Calculated properties

| Formula | Space group | System | Theory | Remark | Result |
|---|---|---|---|---|---|
| Nb2V3Rh | P63/mmc | Mo substituting for V, 16.7% Mo | rev-vdW-DF2 | - | density of states within about 0.4 eV of the Fermi level 1.108 states/eV per atom |
| Ga<sub>5</sub>Al<sub>3</sub>N<sub>7</sub>P | P3m1, No. 156 | - | HSE06 hybrid DFT | doubtful | theoretical gap between filled and empty levels 0.092 eV |
| BaAg3Te3 | R-3 | neutral Te vacancy, 28-atom cell | HISS | - | density of states within about 0.4 eV of the Fermi level 0.380 states/eV per atom |
| Fe5Mn2Ni5 | C2/m | - | MEAM (force field) | - | shear modulus (Hill average) 61.53 GPa; Young's modulus (Hill average) 164.4 GPa; highest zone-centre vibration of the computed cell 263.8 cm⁻¹; Poisson's ratio (Hill average) 0.336; longitudinal speed of sound in a polycrystal 5.547 km/s; transverse speed of sound in a polycrystal 2.755 km/s |
| L12 VCo<sub>3</sub> | - | Hf<sub>V</sub> defect, 1/8 substitution | r2SCAN+rVV10 | - | substitution energy 0.11 eV |
| NiCu2 | P-3m1 | (0001) surface, 6.1 Å film | WC | - | density of states within about 0.2 eV of the Fermi level 0.688 states/eV per atom |
| CdHg<sub>4</sub>S<sub>2</sub>Se<sub>3</sub> | Imm2, No. 44 | (100) facet, 8.5-Å-thick slab | HISS | - | theoretical band gap 1.74 eV |
| LiSn<sub>2</sub>BiSe<sub>4</sub> | P2/m, No. 10 | Bi<sub>Li</sub><sup>×</sup> defect, relative to the pure elements, supercell of 32 atoms | rev-vdW-DF2 | doubtful: it includes the strain energy of another functional's geometry | formation energy 2.43 eV |